Simulation summary

Q: What does LDA give for NbP6O12 (#148) (+2.4% biaxial strain in (0001), no Poisson relaxation)?
A: The theoretical electronic band gap is 0.00 eV.

Task: estimate the HSE06 result for ScAgV2O7 (C2) (-2.4% uniaxial strain along [100], other dimensions held).
Answer: theoretical electronic band gap 3.37 eV

Task: estimate the HSE06 result for cubic CaVO3 (Pm-3m).
Answer: theoretical electronic band gap 0.00 eV

Task: estimate the PBEsol+D3 result for Cs3KRb2Te6 (Imm2).
Answer: theoretical electronic band gap 0.49 eV

Task: estimate the PBEsol result for Mg7CdS6Se2 (#156).
Answer: theoretical electronic band gap 2.26 eV

Task: estimate the HSEsol result for PbTa5 (#65).
Answer: theoretical electronic band gap 0.00 eV

Task: estimate the evGW0@r2SCAN result for C6H8N2 (#14) (at a pressure of 6 GPa).
Answer: theoretical electronic band gap 4.86 eV

Task: estimate the HSE03 result for Hf3Zr2MnGaSb2 (Amm2) (spins alternating (100) planes).
Answer: theoretical electronic band gap 0.00 eV

Task: estimate the PBEsol+DMFT result for MoWS3Se (R3m).
Answer: theoretical electronic band gap 0.88 eV

Task: estimate the HSE12s result for Ta2Ca3O3S4 (#173).
Answer: theoretical electronic band gap 0.00 eV

Task: estimate the GW (G₀W₀@PBEsol) result for CsCl-type CoSi (Pm-3m) (-0.8% uniaxial strain along [001]).
Answer: theoretical electronic band gap 0.00 eV

Q: What does PBEsol give for AlVTi5C3 (#160) (uniaxial strain ∥ [0001]: -1%)?
A: The theoretical electronic band gap is 0.00 eV.

Task: estimate the PBEsol result for Mg2Sn2SSe3 (#156) (with the lattice vectors of Pb2Mg2SSe3).
Answer: theoretical electronic band gap 0.63 eV

Q: What does HSE12 give for Rh2TaB4 (#71) (with the lattice vectors of TaCo2B4)?
A: The theoretical electronic band gap is 0.00 eV.

Task: estimate the HSE06 result for SnGa2Te (#122) (uniaxial strain ∥ [100]: -1.5%).
Answer: theoretical electronic band gap 0.62 eV

Q: What does MS0 give for MoPt (Pmma)?
A: The theoretical electronic band gap is 0.00 eV.

Q: What does B3PW91 give for In3AlGe4O14 (#166)?
A: The theoretical electronic band gap is 3.61 eV.

When unstrained MoO3 (Pnma) is measured, the optical gap is 3.05 eV.
Task: estimate the TASK result for MoO3 (#63) (biaxial ε∥ = -0.8%, (100) plane).
Answer: theoretical electronic band gap 0.56 eV

Q: What does HSE06 give for Ti5In3 (Cmmm)?
A: The theoretical electronic band gap is 0.00 eV.

Task: estimate the r2SCAN result for Ag3Pt3La2 (#38) (+3.6% biaxial strain in (001), no Poisson relaxation).
Answer: theoretical electronic band gap 0.00 eV

Q: What does WC give for PdMoTiTa (#99) (shear strain of +4.5% between the [100] and [001] directions)?
A: The theoretical electronic band gap is 0.00 eV.

Q: What does vdW-DF2 give for ZnPb5Se6 (#12) ([001] axis strained by +3%, remaining dimensions unchanged)?
A: The theoretical electronic band gap is 0.78 eV.

Task: estimate the SCAN result for SnWBa4O8 (#123).
Answer: theoretical electronic band gap 0.00 eV

Q: What does r2SCAN give for MgSn3O4 (#38)?
A: The theoretical electronic band gap is 1.15 eV.